Calculated properties

HSE06 on r2SCAN geometries predicts that an O atom (bonded to 1 Ga and 2 Zn at 1.81 to 1.93 Å) in amorphous GaZnO_x (Ga/Zn = 2/1) (defect-free, quenched sample 6) (remark: such values missed their lab check; a learned potential made the glass) has a quadrupole coupling C_Q of ¹⁷O of 5.22 MHz.
HSE06 on r2SCAN geometries predicts that an O atom (bonded to 2 In and 1 Ga; 3.55 Å from the defect) at an O vacancy (charge +2; the missing O was bonded to 2 In, 1 Ga and 1 Zn; nearest metals In at 2.4 Å, In at 2.5 Å, Ga at 2.6 Å, Zn at 2.9 Å and Zn at 3.0 Å) in amorphous phase of In-Ga-Zn-O with 3:2:1 cation stoichiometry (remark: such values missed their lab check; a learned potential made the glass) has a quadrupole coupling C_Q of ¹⁷O of 4.19 MHz.